At the r2SCAN level, Ca2TeCl2 in P-3m1 shows an average electron effective mass of 0.55 m0.

At the r2SCAN level, Ba1 I6 Sr2 in R$\bar{3}$m, No. 166 shows an average electron effective mass of 0.91 m0.

According to r2SCAN+D3(BJ), As2 Fr2 Ga2 O1 in C2/m, No. 12 has an average electron effective mass of 0.27 m0.

According to r2SCAN, B2 Ge1 O6 Zn1 in R$\bar{3}$, No. 148 has an average electron effective mass of 0.60 m0.

At the r2SCAN+D3(BJ)+SOC level, Se1 Te1 Zn2 in I$\bar{4}$2d, No. 122 shows an average electron effective mass of 0.12 m0.

At the HSE12 level, Li2 Rb1 Sb1 in Fm$\bar{3}$m, No. 225 shows an average electron effective mass of 0.40 m0.

According to TASK, Na1 S1 Sb1 in P2$_1$/m, No. 11 has an average electron effective mass of 0.13 m0.

At the r2SCAN level, YScIn2N4 in P4mm shows an average electron effective mass of 0.34 m0.

At the r2SCAN+D3(BJ) level, Bi1 F2 S2 Sb1 in Pmn2$_1$, No. 31 shows an average electron effective mass of 0.48 m0.

At the r2SCAN level, Cs3Ta2NbO9 in Cmmm shows an average electron effective mass of 0.45 m0.

At the MS1 level, Al2 B2 Ga1 P5 in Cm, No. 8 shows an average electron effective mass of 0.35 m0.

According to r2SCAN, K2 Na1 Sb1 in F$\bar{4}$3m, No. 216 has an average electron effective mass of 0.15 m0.

At the BLYP level, Bi1 O4 Rb2 Sb1 in C2, No. 5 shows an average electron effective mass of 0.98 m0.

According to TASK, B7 N1 Sb6 in R3, No. 146 has an average electron effective mass of 0.33 m0.

According to PBEsol, Ag1 Br5 I1 Na2 Y1 in P1, No. 1 has an average electron effective mass of 0.40 m0.

According to r2SCAN+D4, Li2 Mg1 N2 Zn1 in R3m, No. 160 has an average electron effective mass of 0.22 m0.

At the r2SCAN level, Na2 S2 Sc1 Se2 Y1 in P2/m, No. 10 (remark: doubtful) shows an average electron effective mass of 0.65 m0.

At the r2SCAN level, I1 K2 O6 Y1 in Fm$\bar{3}$m, No. 225 shows an average electron effective mass of 0.55 m0.

At the SCAN level, Al1 As3 B3 Sb1 in Pm, No. 6 (remark: doubtful) shows an average electron effective mass of 0.29 m0.

According to SG4, Bi1 O1 S1 in I4/mmm, No. 139 (remark: doubtful: the gap is so narrow that the bands may be inverted) has an average electron effective mass of 0.33 m0.

At the r2SCAN level, Cs1 S4 Tl1 Y2 in P$\bar{6}$m2, No. 187 shows an average electron effective mass of 0.78 m0.

According to r2SCAN, In1 Na1 S1 Te1 in Cc, No. 9 has an average electron effective mass of 0.26 m0.

At the LDA level, RbKS in F-43m shows an average electron effective mass of 0.33 m0.

At the PBEsol level, Na2MgI4 in I4/mmm shows an average electron effective mass of 0.49 m0.